DFT results

compound  case  method  remark  result
polar Pca2₁ HfO2 containing La on 6.25% of cation sites together with compensating O-site vacancies on 1.56% of O sites  (111) film at +3% biaxial strain, one quasi-random Hf30La2O63 cell, lowest unconstrained path found for polarization reversal in 32 formula units  r2SCAN+rVV10  not checked against measurements; its saddle is one of uniform reversal  switching barrier 36.8 meV per formula unit
amorphous phase of In-Ga-Zn-O with 1:3:2 cation stoichiometry  Ga atom (bonded to 4 O; 3.61 Å from the defect) at interstitial H (charge +1; as a hydroxyl; nearest metals Ga at 2.3 Å, Zn at 2.4 Å, Zn at 2.5 Å, Zn at 2.7 Å and Ga at 2.9 Å)  r2SCAN  such values missed their lab check; a learned potential made the glass; includes a lasting rearrangement of the glass  quadrupole coupling C_Q of ⁷¹Ga -6.3 MHz; field-gradient asymmetry η 0.20
a-InGaZnO4 (cooled at 270 K/ps) with interstitial O  at a site where it rests at charge 0 as a peroxide ion, with O bonded to In at 2.15 Å, In at 2.21 Å, Zn at 2.36 Å, and O bonded to Zn at 1.99 Å, Zn at 2.12 Å, Fermi level at the conduction band minimum, against ½O2  HSE06  a learned potential made the glass; not checked against measurements, and a related check on crystals missed; a single hole may be bound too weakly; one site in one model; a lower form of another sort isn't counted  formation energy (charge -1) 0.34 eV
freestanding rutile-type TiO2 (P42/mnm) nanosheet with (110) faces and a thickness of 6 cation layers  2×1 cell, bare, doped with 1 Ge for Ti per 38 Å² cell, dopants in the second cation layer  LDA on r2SCAN+rVV10 geometries  not checked against measurements  solution energy (taking up rutile GeO2 and giving off rutile TiO2) 0.333 eV per Ge; change on doping in the vacuum-level step (face near the dopants minus far face) -0.03 eV